DFT results

* AlFeO₃ [R3c]: r2SCAN meta-GGA (remark: not the ground state) largest single-site spin moment (m_max) 4.134 μB